Calculated properties

compound, symmetry, method, lowest optical phonon at the zone centre (negative if imaginary) [cm⁻¹]
cesium gallium selenide CsGaSe2, C2/c, PET-OMAD-S (machine-learned potential), 31.33
Ti3Ge, Pm-3m, PBEsol, 204.0